Computed values

At the HSE level, tetragonal Ba₃AlO₄F (I4/mcm) (on the lattice of Sr3AlO4F) shows a computed direct gap Eg,dir of 5.889 eV.
At the r²SCAN level, tetragonal ordered TiFeRhAl₀.₅Ga₀.₅ (P4̄m2) shows a computed direct gap Eg,dir of 0.215 eV.